Computed values

crystal	symmetry	case	method	remark	result	observed
Sr2RhZn	R3m	neutral vacancy on the Zn sublattice (V_Zn), periodic cell with 28 atoms	r²SCAN+SOC	-	near-Fermi-level density of states (DOS, window half-width ≈ 0.4 eV) 0.566 states/eV per atom	-
TaRhCo4	F-43m	substitutional Ni on the Co site (Ni_Co), site fraction 1/16	GGA-PBEsol	-	near-Fermi-level density of states (DOS, window half-width ≈ 0.4 eV) 1.365 states/eV per atom; spin polarization near E_F -49.89 %; maximum local spin moment 1.308 μB	-
Cd2Hg2STe3	Pmm2	substitutional Se on the Te site (Se_Te) (site 1 of 3), site fraction 1/12	vdW-DF2	-	calculated E_LUMO − E_HOMO 0.000 eV	-
Mn2Fe2Ni3	I4mm	-	GGA-PBEsol	doubtful	near-Fermi-level density of states (DOS, window half-width ≈ 0.4 eV) 1.226 states/eV per atom; spin polarization near E_F 9.87 %; maximum local spin moment 2.425 μB	-
HfTiV2Ge2	Cmcm	-	GGA-PBEsol	-	atomic volume 15.5 Å³/atom	-
ThNiAl	P31m	Ge substituting for Al, 1 in 9	r²SCAN	-	near-Fermi-level density of states (DOS, window half-width ≈ 0.4 eV) 0.533 states/eV per atom	-
Ta3W2Fe	P4/mmm	-	r²SCAN	-	lattice parameter a 3.191 Å; cell parameter along the c axis 9.475 Å	-
Cs4Co2Se3SF2	Cm	-	GGA-PBEsol	doubtful	orientationally averaged effective hole mass (harmonic average) 2.226 m_e	-
NiWO4	P2/c	Fe substituting for Ni, 1 in 4	HSE	-	calculated E_LUMO − E_HOMO 1.181 eV; total spin magnetic moment of the cell 10 μB; maximum local spin moment 3.635 μB	-
wurtz-stannite MgCu2SiS4	-	substitutional Mo on the Mg site (Mo_Mg), site fraction 1/4	r²SCAN	-	calculated widest band gap in the vicinity of the Fermi level 0.628 eV; calculated E_LUMO − E_HOMO 0.628 eV	undoped MgCu2SiS4 (orthorhombic, Pmn21): band gap 3.2 eV
Rb2CaZn2Se4(010)	C2/m	8.2 Å slab	HSE	-	calculated minimum direct band gap 2.062 eV	-
In2V2O7	C2/m	-	PET-OMat-S (machine-learned potential)	without LO-TO splitting	top zone-centre optical mode 751 cm^-1	-
zinc-blende GaSb	F-43m	neutral Ar interstitial, 32-atom cell	r²SCAN	-	largest displacement of a host atom 0.164 Å	-
Ti8Si(100)	I4/mmm	4.3 Å slab	r²SCAN	-	surface formation energy 2.10 J m-2	-
ZrAuCu3Ni	R3m	-	EAM (force field)	-	compression modulus 149 GPa	-
Cu4Zn5	I4/mmm	-	AM05	without LO-TO splitting	top zone-centre optical mode 252 cm^-1	-